PET-OMat-S (machine-learned potential) run on ordered Hf0.5Ti0.5Cr2 [Pmma, #51], 2 + 2 superlattice finished: E_form = -0.10 eV/atom
PET-OMAD-S (machine-learned potential) run on SrYLuH8 [Pmm2, #25], 2 + 2 superlattice finished: E_form = -0.37 eV/atom
MACE-MPA-0 (machine-learned potential) run on Ti3In [Pmmn, #59] finished: E_form = -0.14 eV/atom
DFT-r2SCAN run on LaPdGa2 [Cmcm, #63] finished: E_form = -0.86 eV/atom
DFT (LDA) run on ordered Ir2Si0.5Ge0.5 [Pmc21, #26], 1 + 1 superlattice (remark: doubtful: it includes the strain energy of another functional's geometry) finished: E_form = -0.33 eV/atom
rSCAN run on Mg2YSiGe [Cmmm, #65], 1 + 1 superlattice (remark: doubtful: it includes the strain energy of another functional's geometry) finished: E_form = -0.46 eV/atom
DFT-r2SCAN run on NaCuBrI [P3m1, #156] finished: E_form = -1.01 eV/atom
DFT-PBEsol run on ordered NiZr0.5Ti0.5 [P-1, #2], 4 + 4 superlattice finished: E_form = -0.41 eV/atom